DFT results

Calculations on tetragonal Cs3LaI4Br2 (space group P42/m, #84) with DD-r2SCANH with spin-orbit coupling yield a DD-r²SCANH Eg(min. direct) − Eg(fundamental) of 0.00 eV.
Calculations on Li2ZrS3 (space group Immm) with DFT-r2SCAN yield a ΔEf of -1.71 eV/atom.
Calculations on Na2Be2AsP (space group Pmma) with DFT-r2SCAN yield a magnetic moment per atom of 0.00 μ_B/atom.
Calculations on PbBiO2I (space group C2/m) with DFT-HSE06 yield a magnetic moment per atom of 0.00 μ_B/atom.
With DFT-r2SCAN, we obtain for orthorhombic SrPbGeSe4 (space group Ama2, #40) (temperature: 300) a lattice thermal conductivity along the most conductive direction at 300 K (BTE, r2SCAN) of 0.37 W/m-K, a worst-direction phonon thermal conductivity kph at 300 K (Boltzmann transport, r2SCAN) of 0.33 W/m-K, a ratio of maximum to minimum directional lattice thermal conductivity at 300 K from the Boltzmann transport equation with the r2SCAN functional of 1.14, a κL (avg., isotopically pure, 300 K, r2SCAN-BTE) of 0.35 W/m-K, a mean relative phonon linewidth at 300 K (r2SCAN) of 6.6 % and a r2SCAN coherence fraction κC/(κP + κC) at 300 K of 44 %.
With r2SCAN+rVV10, we obtain for cubic La3Y (space group Pm-3m, #221) a ΔEf of 0.03 eV/atom.
Calculations on orthorhombic CsScHf2O6 (space group Imm2, #44) with DFT-r2SCAN yield a formation energy with respect to competing phases of 10 meV atom⁻¹.
With r2SCAN's bands fitted to HSE06's (with spin-orbit coupling), we obtain for pre-perovskite PbTiO3 (space group I4/m) (temperature: 300, bands: hse06, carriers: holes, doping: 19) an input bandgap (HSE06+SOC) of 3.55 eV.